DFT results

BaLaMnN4 [P21/m] by r2SCAN shifted to the HSE06 gap → calculated onset above band gap 0.11 eV, onset of direct absorption at 10 per μm 2.57 eV, direct absorption at 589 nm 0.00 per μm, efficiency of an ideal solar cell 0.5 μm thick by direct absorption 17.7 %
V3Sb(PO4)4 [Pm] by r2SCAN+U → electron mass (along b) 2.3 m_e, electron mass (along a) 48 m_e
IrPt3 [R-3m] by r2SCAN meta-GGA → electrons per atom (filled shells, Ir 5d) 7.8, band centre from the Fermi level (filled shells, Ir 5d) -3.60 eV, electrons per atom (filled shells, Pt 5d) 8.9, band centre from the Fermi level (filled shells, Pt 5d) -3.64 eV
KMg2AlF8 [C2/m] by r2SCAN meta-GGA → calculated least direct gap 7.44 eV
Ag2SnTe3 [Fdd2] by r2SCAN+rVV10 → elastic constant (C44) 16.6 GPa, elastic constant (C55) 17.4 GPa, elastic constant (C66) 7.1 GPa
TiIrCuZn [I-4m2] by r2SCAN meta-GGA → volume 13.7 Å³/atom
LaYIr2Ga4 [Amm2] by r2SCAN meta-GGA → interband ε2 (0.5 eV) 59, interband ε2 (0.75 eV) 27, interband ε2 (1 eV) 30, interband ε2 (1.25 eV) 25, interband ε2 (1.5 eV) 23, interband ε2 (2 eV) 20
BaSrInWO6 [C2/c] by HSE06 hybrid DFT → sizes of the largest moments within atomic spheres (W) 0.41 μB
Ba8PdBi5 [I-4] by r2SCAN+rVV10 → elastic constant (C16) 2.9 GPa
CsCaCuH4 [P21/m] by r2SCAN meta-GGA → mean Bader charge (Cs) 0.77 e, mean Bader charge (Ca) 1.49 e, mean Bader charge (Cu) 0.03 e, mean Bader charge (H) -0.57 e
KCuP3O9 [P1] by r2SCAN meta-GGA → volume 14.8 Å³/atom
RbNaPuO3 [P21/m] by r2SCAN meta-GGA → formation energy -2.50 eV/atom
Ti2NbC [R-3m] by r2SCAN meta-GGA → plasma frequency 4.29 eV, rms Fermi velocity 3.11 ×10⁵ m/s, resistivity times mean free path 9.31 ×10⁻¹⁶ Ω m², lowest plasma frequency 4.06 eV, highest plasma frequency 4.72 eV, resistivity times mean free path along best axis 7.28 ×10⁻¹⁶ Ω m²
BaCa2Au4 [Immm] by r2SCAN meta-GGA (remark: metallic, and in good metals electrons carry most of the heat) → bulk over shear modulus 2.62, longitudinal sound speed 2.97 km/s, transverse sound speed 1.49 km/s, mean sound speed 1.67 km/s, Debye temperature 167 K, minimum lattice thermal conductivity 0.37 W/(m K)
Cu3In3SiSe8 [P-4] by r2SCAN+rVV10 → volume 24.3 Å³/atom
Ac2TcO5 [I4/m] by r2SCAN shifted to the HSE06 gap → refractive index at long wavelengths 2.35, electronic permittivity 5.51, refractive index at 589 nm 2.61, birefringence at long wavelengths 0.129, birefringence at 589 nm 0.061, onset of direct absorption at 1 per μm 1.96 eV